Calculations on a (110) film of CoSi2 (about 8 Å thick, with Cu for the outermost Si) with BLYP (remark: doubtful) yield a work function of 4.1 eV.

Calculations on a (010) slab of orthorhombic W3Re (space group Immm) (6.6 Å thick film) with WC yield a work function of 5.1 eV.

With r2SCAN+rVV10, we obtain for a (100) slab of tetragonal LaCu2Si2 (space group I4/mmm) (8.2 Å thick film) a work function of 4.0 eV.

With vdW-DF-cx, we obtain for the (100) surface of NiIrSi2 (space group Pmn21) (3.4 Å film) a work function of 4.7 eV.

Calculations on a sheet of GaSbTe3 with RPBE (remark: doubtful) yield a work function of 4.4 eV.

With PBE+D3(BJ), we obtain for a sheet of ScSbSe2Te (space group R3m) (2 layers) (remark: doubtful) a work function of 3.8 eV.

Calculations on the (100) surface of ZrNiGe2 (space group Pmn21) (7.8 Å film) with PBEsol yield a work function of 4.1 eV.

Calculations on a (010) slab of orthorhombic Zr3TiN2 (space group Amm2) (7.7 Å thick film) with PBE yield a work function of 3.3 eV.